Simulation summary

[DFT-HSE06] N on O's site in amorphous InGaZnO4, at an O site originally bonded to Ga at 1.83 Å, Ga at 1.85 Å, Zn at 1.96 Å (remark: a learned potential made the glass; not checked against measurements, and a related check on crystals missed; the RPA puts such levels lower in energy; one site in one model): transition level below conduction band (+1/-1) = 0.96 eV
[LAK] Heusler InNi2Mg (remark: not checked against measurements): product ρλ of resistivity and mean free path (constant mean free path) = 7.66 ×10⁻¹⁶ Ω m²
[transition-state theory on HSE06-D3(BJ)//r2SCAN+rVV10] a-HfO2 with an OH site density of 6.7 sites/nm², reaction O-H* + MoOF4 → O-MoF4(OH)*, surface cell area 1.19 nm², p = 10 Pa (remark: r2SCAN+rVV10 missed its lab check on sticking probabilities; a higher saddle may lie on the way; includes a rearrangement of the surface; one patch of a glass that a learned potential made; other bonds change too; the adsorbed molecule has a nearly broken bond; the product can fall back, so it assumes a further step that takes 1 s; the saddle may be that of another motion; with estimated vibrations): log10 of the net rate per site in s⁻¹, ignoring competing reactions (150 °C) = -15.0, log10 of the net rate per site in s⁻¹, ignoring competing reactions (250 °C) = -12.3, log10 of the net rate per site in s⁻¹, ignoring competing reactions (350 °C) = -10.4, log10 of the net rate per site in s⁻¹, ignoring competing reactions (450 °C) = -9.1
[rev-vdW-DF2] SiF3CH3* → SiF2CH3* + F* on Ru(0001) (remark: DFT didn't follow the whole path): Si-F distance in the transition state (breaking bond) = 2.22 Å, magnitude of the transition state's imaginary frequency (rigid slab) = 124 cm-1, net Bader charge on the adsorbate in the transition state = -0.64 e, zero-point correction to the forward barrier = -0.05 eV
[r2SCAN+rVV10] Cl-terminated Si(001)-2×1 (except at the reaction site), reaction SiCl4(g) → SiCl3* + Cl* (dissociative adsorption) at the two atoms of one dimer (bare Si and bare Si), in-plane supercell area of 2.36 nm²: length of the new Si-Si bond in the product = 2.37 Å, length of the new Cl-Si bond in the product = 2.06 Å
[DD-RSH-CAM] alpha-TeO2 [P41212], interstitial F (remark: a lower state may be missing; the host's gap may be too wide; this method missed its lab check): transition level above valence band (+1/-1) = 1.83 eV, transition level below conduction band (+1/-1) = 3.10 eV
[PW6B95-D3(BJ)//ωB97X-D3(BJ)] reactant complex of the gas-phase reaction Hf(N(CH3)2)3Cp + C6H5OH → Hf(OC6H5)(N(CH3)2)3 + CpH, singlet; second reactant: a molecular model of a phenolic hydroxyl; surface modeled: an oxidised carbon mask, or a resist (remark: not checked against measurements): enthalpy at 298 K relative to the separated reactants = -41.3 kJ/mol
[CCSD(T)//PBE0-D3(BJ)] gas-phase reaction BiH2(OtBu) → BiH2 + OtBu (remark: not checked against measurements): bond dissociation enthalpy at 298 K = 236.8 kJ/mol
[DFT-PBEsol] Cu_5 cluster on a 1T-SnS2 monolayer, prior to any reaction with the substrate (remark: the same calculation in r2SCAN+rVV10 missed its lab check; rests on an intact structure that is metastable against reacting with the surface; the flat form may be barely stable, or a saddle; the flat form isn't level): energy of the heaped or upright form less the flat-lying form = -0.42 eV
[DFT-PBEsol] alpha-aluminum(III) oxide, Cl_O–V_O, in the lowest-energy configuration along its migration path (remark: a rival form or path lies close; the pair may not be bound; not checked against measurements): lowest principal value of the elastic dipole (positive if it expands the crystal) (charge +3, Fermi level at the valence band top) = 11.7 eV, middle principal value of the elastic dipole (positive if it expands the crystal) (charge +3, Fermi level at the valence band top) = 17.6 eV, highest principal value of the elastic dipole (positive if it expands the crystal) (charge +3, Fermi level at the valence band top) = 46.7 eV
[ωB97M-V//ωB97X-D3(BJ)] the gas-phase dissociation Mg(OH)2 → Mg(OH) + OH (remark: not checked against measurements): bond dissociation energy at 0 K = 4.70 eV
[ωB97M-V//ωB97X-D3(BJ)] gas-phase dissociative electron attachment e⁻ + SnEt2 → SnEt + C2H5⁻ (remark: not checked against measurements): thermochemical threshold energy at 0 K = 2.39 eV
[transition-state theory with Eckart tunneling on r2SCAN-D4//ωB97X-D3(BJ)] gas-phase abstraction Rh(EtCp)(chd) + H → Rh(cyclo[C(CHCH3)CHCHCHCH])(chd) + H2, chd: 1,3-cyclohexadiene (remark: not checked against measurements): log10 of the rate constant in cm³ molecule⁻¹ s⁻¹ (100 °C, high-pressure limit) = -8.9, log10 of the rate constant in cm³ molecule⁻¹ s⁻¹ (200 °C, high-pressure limit) = -9.1, log10 of the rate constant in cm³ molecule⁻¹ s⁻¹ (300 °C, high-pressure limit) = -9.2, log10 of the rate constant in cm³ molecule⁻¹ s⁻¹ (400 °C, high-pressure limit) = -9.3
[PBE0-D3(BJ)//ωB97X-D3(BJ)] I + F dissociation channel of the isolated IF molecule (remark: not checked against measurements): bond dissociation energy at 0 K = 2.62 eV
[DFT-PBEsol] monoclinic (P21/c) Hf0.5Zr0.5O2 with Ce on 6.25% of the cation sites, clamped to the polar phase's (111) plane at +3% biaxial strain, in its own lowest orientation, one quasi-random Hf15Zr15Ce2O64 cell (remark: not checked against measurements): energy relative to the polar Pca21 film = -48.0 meV per formula unit
[DFT-PBEsol] non-polar orthorhombic (Pbcn) HfO2 with In on 3.12% of the cation sites and Nb on 3.12% of the cation sites, stress-free, one quasi-random Hf30InNbO64 cell (remark: not checked against measurements): shortest edge of the pseudocubic cell = 4.902 Å, middle edge of the pseudocubic cell = 5.199 Å, longest edge of the pseudocubic cell = 5.719 Å
[ωB97M-V//ωB97X-D3(BJ)] unimolecular decomposition AsClBr⁻ → Br + AsCl⁻ in vacuum (remark: not checked against measurements; a ground state's spin is unsure): dissociation energy at 0 K = 3.07 eV
[DFT-r2SCAN] NbP [I41md], free-standing 0.42 nm diameter [110] nanowire, 4 atoms per repeat, as Nb2P2 (remark: the relaxation wasn't fully converged; magnetic here, unlike the bulk, perhaps spuriously): mean change in bond length on relaxing from the ideal cut = -4.7 %, largest distance between nuclei across the wire = 2.9 Å
[transition-state theory on ωB97M(2)//PBE0-D3(BJ)] the gas-phase reaction Ir(Me-amd)(CO)2 + NH3 → Ir(NH2)(CO)2 + HMe-amd, Me-amd: N,N'-dimethylacetamidinato (remark: not checked against measurements; the saddle lies below the separated products; the reactants first form a complex; the barrier from the reactants' complex may be much higher): log10 of the rate per molecule in s⁻¹ under 100 Pa of the co-reactant (200 °C) = -6.1, log10 of the rate per molecule in s⁻¹ under 100 Pa of the co-reactant (300 °C) = -3.5, log10 of the rate per molecule in s⁻¹ under 100 Pa of the co-reactant (400 °C) = -1.7
[DFT-HSE06] holes self-trapped as a peroxide in the +2 charge state in amorphous indium gallium oxide (In:Ga atomic ratio 3:1), on atoms within a few Å of an O site at the VBM, initially bonded to Ga (1.82 Å), In (2.06 Å) and In (2.10 Å) (remark: a learned potential made the glass; not checked against measurements, and a related check on crystals missed; a single hole may be bound too weakly; one site in one model; includes a lasting rearrangement of the glass): effective correlation energy U = -0.90 eV
[scalar-relativistic r2SCAN] isolated neutral Mg–Tl diatomic system, unrestricted formalism, lowest electronic state obtained: net number of unpaired spins (0.25 Å apart) = 1, net number of unpaired spins (0.3 Å apart) = 1, net number of unpaired spins (0.35 Å apart) = 1, net number of unpaired spins (0.4 Å apart) = 1, net number of unpaired spins (0.45 Å apart) = 1, net number of unpaired spins (0.5 Å apart) = 1
[PBEsol on r2SCAN geometries] hafnium(IV) carbide [Fm-3m], copper diffusing by the vacancy mechanism, occupying the Hf lattice site, associated with a missing Hf atom (remark: the same calculation in r2SCAN missed its lab check; a lower path may be missing): activation energy of diffusion at a fixed vacancy concentration = 2.06 eV
[DFT-r2SCAN] non-crystalline In-Zn oxide of metal composition In:Zn = 1:5, Zn atom (neighbours O at 1.90, 1.96 and 2.03 Å; H at 1.66 Å; nearest metal Zn at 2.71 Å; 1.66 Å from the defect) at interstitial H (charge -1; as H on metal; nearest metals Zn at 1.7 Å, Zn at 1.9 Å, In at 2.5 Å, Zn at 2.6 Å and Zn at 2.7 Å) (remark: not checked against measurements; a learned potential made the glass; usually not the lowest form at this charge; without the cell's charged background, about 0.2 eV higher per unit of positive charge; with the core hole its sign may differ): initial-state Zn 1s binding-energy shift (relative to its element's mean in the defect-free film) = 0.09 eV, initial-state Zn 1s binding-energy shift (relative to the same atom without the defect) = 0.29 eV
[r2SCAN + T-matrix and Boltzmann transport] B1 magnesium monoxide, point defect Co_Mg, charge q = 0, 2S = 3, n_def = 1×10²⁰ cm⁻³ (remark: this method missed its lab check; leaves out scattering by the defect's spin or reorientation): lattice thermal conductivity at 200 K = 68.8 W/(m K), lattice thermal conductivity at 400 K = 34.0 W/(m K), lattice thermal conductivity at 600 K = 21.9 W/(m K)